{"compound": "Ge1 Ir1 Ti1", "space_group": "F-43m", "method": "vdW-DF3-opt2", "V/N [A^3/atom]": 17.3}
{"compound": "Pb1 Si2 Sn3", "space_group": "Imm2", "method": "GGA-PBEsol", "near-Fermi-level density of states (DOS, window half-width ≈ 0.2 eV) [states/eV per atom]": 0.086}
{"compound": "BaHfAs2", "space_group": "R-3m", "method": "PET-OMat-S (machine-learned potential)", "E_form [eV/atom]": -1.03}
{"compound": "Pb7 S1 Se5 Te1", "space_group": "R3m", "method": "LDA", "remark": "doubtful: it includes the strain energy of another functional's geometry", "E_form [eV/atom]": -0.49}